TiNi3-type ThPd3 (space group P63/mmc)
functional: MACE-MPA-0 (machine-learned potential)
elastic stiffness constant C44: 50.11 GPa
isotropic Poisson ratio (VRH): 0.343
polycrystalline P-wave velocity: 4.186 km/s
transverse sound velocity vt of the polycrystalline aggregate: 2.044 km/s
Debye temperature ΘD from the average sound velocity: 257.5 K